Task: estimate the r2SCAN result for tetragonal CuHf₃ in P4/mmm (lattice fixed to that of Hf₃Pd).
Answer: ⟨d_NN⟩ 2.909 angstrom and ⟨d_NN⟩ (Cu site, 12-fold coordination) 2.969 angstrom

Task: estimate the r2SCAN result for tetragonal CuSO₄ in I4̄ (lattice fixed to that of AgSO₄).
Answer: ⟨d_NN⟩ 1.563 angstrom and ⟨d_NN⟩ (Cu site, 4-fold coordination) 1.956 angstrom

Task: estimate the r2SCAN result for trigonal Cd₃Mg₃S₄Te₂ in P3m1 (lattice fixed to that of Mg₃Zn₃S₄Te₂).
Answer: ⟨d_NN⟩ 2.447 angstrom and ⟨d_NN⟩ (Cd site, 4-fold coordination) 2.493 angstrom

Q: What does r2SCAN give for orthorhombic Y₂Si₃ in Fdd2 (lattice fixed to that of Sc₂Si₃)?
A: The ⟨d_NN⟩ is 2.547 angstrom and the ⟨d_NN⟩ (Y site, 9-fold coordination) is 2.877 angstrom.

Task: estimate the HSE06 result for tetragonal In₄RbI₅ in I4/m (+2.25% (001) biaxial strain, out-of-plane dimension fixed).
Answer: ⟨d_NN⟩ 3.499 angstrom, distance from rubidium to the closest atom in its first coordination shell 3.562 angstrom and largest Rb–ligand distance in the first coordination shell 3.769 angstrom

Task: estimate the HSE06 result for In4AlP4As in Imm2 (+3% biaxial strain in the (010) plane, other dimensions held).
Answer: ⟨d_NN⟩ 2.562 angstrom, distance from aluminum to the closest atom in its first coordination shell 2.487 angstrom and largest Al–ligand distance in the first coordination shell 2.511 angstrom

Q: What does r2SCAN give for trigonal GaIn₂Sc₃N₆ in P3m1 (+3.38% [11̄00]/[0001] shear strain)?
A: The ⟨d_NN⟩ is 2.071 angstrom, the distance from indium to the closest atom in its first coordination shell is 2.136 angstrom and the largest In–ligand distance in the first coordination shell is 2.188 angstrom.

Task: estimate the r2SCAN result for trigonal TiVSi₂C₄ in P3m1 (lattice fixed to that of WTiSi₂C₄).
Answer: ⟨d_NN⟩ 1.932 angstrom and ⟨d_NN⟩ (V site, 4-fold coordination) 1.969 angstrom

Task: estimate the r2SCAN result for Ti2AuAg3 in P4mm (on the lattice of Sc2AuAg3).
Answer: ⟨d_NN⟩ 2.876 angstrom and ⟨d_NN⟩ (Ti site, 10-fold coordination) 2.914 angstrom

Q: What does r2SCAN give for trigonal V₃SnCGe₃ in P3m1 (lattice fixed to that of SnSi₃CGe₃)?
A: The ⟨d_NN⟩ is 2.239 angstrom and the average V-site bond length (first coordination sphere) is 2.340 angstrom.

Task: estimate the r2SCAN result for orthorhombic AgPt₂Y₂ in Immm (lattice fixed to that of Y₂Pt₂Cu).
Answer: ⟨d_NN⟩ 2.725 angstrom and ⟨d_NN⟩ (Ag site, 4-fold coordination) 2.640 angstrom

Q: What does r2SCAN+D3(BJ) give for monoclinic InSbS₃ in C2/m (+1% (100) biaxial strain, out-of-plane dimension fixed)?
A: The ⟨d_NN⟩ is 2.540 angstrom, the distance from indium to the closest atom in its first coordination shell is 2.549 angstrom and the largest In–ligand distance in the first coordination shell is 2.629 angstrom.

Task: estimate the r2SCAN result for trigonal Sr₂H₃Br in P3̄m1 (lattice fixed to that of Ba₂H₃Br).
Answer: ⟨d_NN⟩ 2.726 angstrom and ⟨d_NN⟩ (Sr site, 7-fold coordination) 2.727 angstrom

Task: estimate the r2SCAN result for trigonal YLaO₃ in P3̄m1 ([0001] axis strained by +2%, remaining dimensions unchanged).
Answer: ⟨d_NN⟩ 2.356 angstrom, distance from lanthanum to the closest atom in its first coordination shell 2.311 angstrom and largest La–ligand distance in the first coordination shell 2.707 angstrom

Q: What does r2SCAN+D3(BJ) give for orthorhombic IrCrTe in Cmcm (+2.4% [010]/[001] shear strain)?
A: The ⟨d_NN⟩ is 2.481 angstrom, the distance from tellurium to the closest atom in its first coordination shell is 2.627 angstrom and the largest Te–ligand distance in the first coordination shell is 2.758 angstrom.

Task: estimate the r2SCAN result for tetragonal IrBa₂O₄ in I4/mmm (+1% (110) biaxial strain, out-of-plane dimension fixed).
Answer: ⟨d_NN⟩ 2.234 angstrom, distance from barium to the closest atom in its first coordination shell 2.731 angstrom and largest Ba–ligand distance in the first coordination shell 2.867 angstrom

Q: What does r2SCAN give for monoclinic ordered AgIn₀.₅Ga₀.₅F₃ in C2/m (lattice fixed to that of Ag₂AuGaF₆) (remark: doubtful: two programs disagree under PBEsol)?
A: The ⟨d_NN⟩ is 2.005 angstrom and the ⟨d_NN⟩ (In site, 2-fold coordination) is 2.303 angstrom.

Task: estimate the HSE06 result for rhombohedral ZnK₂Cs₂As₂ in R3̄m (lattice fixed to that of Cs₂K₂ZnSb₂).
Answer: ⟨d_NN⟩ 3.112 angstrom and average As-site bond length (first coordination sphere) 2.357 angstrom

Task: estimate the HSE06 result for tetragonal Ga₃AgAs₂Se₂ in P4̄m2 (+2.4% (110) biaxial strain, out-of-plane dimension fixed).
Answer: ⟨d_NN⟩ 2.516 angstrom, distance from selenium to the closest atom in its first coordination shell 2.487 angstrom and largest Se–ligand distance in the first coordination shell 2.726 angstrom

Q: What does r2SCAN give for cubic SnAu₄In₃ in Im3̄m (lattice fixed to that of Mg₃Au₄Sn)?
A: The ⟨d_NN⟩ is 2.880 angstrom and the ⟨d_NN⟩ (In site, 8-fold coordination) is 2.880 angstrom.

Q: What does r2SCAN give for tetragonal Ga₃B₄P₇ in I4̄m2 (-3% (100) biaxial strain, out-of-plane dimension fixed)?
A: The ⟨d_NN⟩ is 2.043 angstrom, the distance from boron to the closest atom in its first coordination shell is 1.981 angstrom and the largest B–ligand distance in the first coordination shell is 2.022 angstrom.

Q: What does r2SCAN give for Cd2GeS4 in I-42m (on the lattice of Co2GeS4)?
A: The ⟨d_NN⟩ is 2.255 angstrom and the ⟨d_NN⟩ (Cd site, 4-fold coordination) is 2.429 angstrom.

Q: What does r2SCAN give for CaGa2Si2 in P-3m1 (on the lattice of LaGa2Si2)?
A: The ⟨d_NN⟩ is 2.647 angstrom and the ⟨d_NN⟩ (Ca site, 12-fold coordination) is 3.264 angstrom.

Task: estimate the r2SCAN result for 15R-ZnS ([112̄0] axis strained by +3.6%, remaining dimensions unchanged).
Answer: ⟨d_NN⟩ 2.354 angstrom, distance from sulfur to the closest atom in its first coordination shell 2.352 angstrom and largest S–ligand distance in the first coordination shell 2.372 angstrom

Q: What does rev-vdW-DF2 give for trigonal CdS in P3₂21 (lattice fixed to that of HgS)?
A: The ⟨d_NN⟩ is 2.624 angstrom and the ⟨d_NN⟩ (Cd site, 2-fold coordination) is 2.624 angstrom.

Task: estimate the r2SCAN result for cubic AgAuNi₂ in Fm3̄m (lattice fixed to that of Ni₂AuSn).
Answer: ⟨d_NN⟩ 2.656 angstrom and ⟨d_NN⟩ (Ag site, 8-fold coordination) 2.656 angstrom

Q: What does r2SCAN give for φ-AgIn2 in I4/mcm (-3% biaxial strain in the (001) plane, other dimensions held)?
A: The ⟨d_NN⟩ is 2.883 angstrom.

Task: estimate the r2SCAN result for tetragonal SiC in P4₂/mnm ([100] axis strained by -3%, remaining dimensions unchanged).
Answer: ⟨d_NN⟩ 1.845 angstrom, distance from carbon to the closest atom in its first coordination shell 1.845 angstrom and largest C–ligand distance in the first coordination shell 1.890 angstrom

Q: What does r2SCAN give for LiZrRhPb in F-43m (on the lattice of LiZrRhSn)?
A: The ⟨d_NN⟩ is 2.790 angstrom and the ⟨d_NN⟩ (Pb site, 8-fold coordination) is 2.790 angstrom.

Task: estimate the r2SCAN result for NiAs-type TiSe (+2% (112̄0) biaxial strain, out-of-plane dimension fixed).
Answer: ⟨d_NN⟩ 2.633 angstrom, distance from titanium to the closest atom in its first coordination shell 2.633 angstrom and largest Ti–ligand distance in the first coordination shell 2.644 angstrom

Q: What does HSE06 give for rhombohedral CrRbS₂ in R3m (+2% (101̄0) biaxial strain, out-of-plane dimension fixed)?
A: The ⟨d_NN⟩ is 2.672 angstrom, the distance from sulfur to the closest atom in its first coordination shell is 2.466 angstrom and the largest S–ligand distance in the first coordination shell is 2.488 angstrom.

Q: What does HSE06 give for orthorhombic ordered K₀.₂₅Rb₀.₇₅ClF in Amm2 (+3.6% [001]/[100] shear strain)?
A: The ⟨d_NN⟩ is 2.420 angstrom, the distance from chlorine to the closest atom in its first coordination shell is 2.037 angstrom and the largest Cl–ligand distance in the first coordination shell is 2.505 angstrom.